DFT results

We ran LDA on rescaled PBEsol geometries on the [11-2]-oriented open step edge on the (111) face of cubic cobalt (Co) (Fm-3m, No. 225) (no reconstruction, monolayer-high, from the (354) vicinal surface with 9.8 Å wide terraces) (remark: the same calculation in r2SCAN+rVV10 missed its lab check) and found that its step energy per repeat unit along the edge is 1019 meV and its step energy per unit length is 242.9 meV/Å.